Computed values

Task: estimate the MACE-MPA-0 (machine-learned potential) result for trigonal ZnBeS2 (P3m1, no. 156) (+3% equibiaxial strain in (0001), other strain components zero).
Answer: energy relative to the unstrained cell 16.74 meV/atom and mean in-plane stress, positive in tension 4.873 GPa

Task: estimate the DFT-LDA result for rhombohedral ordered Ga0.4Al0.6As (R3m, no. 160) (using the In2Al3As5 cell parameters).
Answer: mean electron mass 0.04 m_e

Q: What does GGA-PBE give for triclinic ordered Sn0.25Ge0.25Si0.5O2 (P1, no. 1) (biaxially strained by -0.5% in the (001) plane)?
A: The longest distance from Sn to its first shell of neighbours is 1.977 Å and the strain normal to the (001) plane is 0.139 %.

Q: What does PW91 give for orthorhombic ordered Cd0.25Mg0.75S (Amm2, no. 38)?
A: The energy of formation is -1.26 eV/atom.

Q: What does GGA-PBE give for orthorhombic ordered Ga0.5Al0.5P0.5Sb0.5 (Pmm2, no. 25) (remark: doubtful: the gap is so narrow that the bands may be inverted)?
A: The mean electron mass is 0.15 m_e.

Task: estimate the WC result for trigonal AlScSb2 (P3m1, no. 156) (P = 4 GPa).
Answer: calculated smallest direct gap 1.051 eV

Task: estimate the GGA-PBEsol result for trigonal B2AsSb (P3m1, no. 156) (remark: without LO-TO splitting).
Answer: top optical phonon 671 cm-1

Q: What does PBE+D3(BJ) give for trigonal ordered In0.25Ga0.75S (P3m1, no. 156)?
A: The mean electron mass is 0.18 m_e.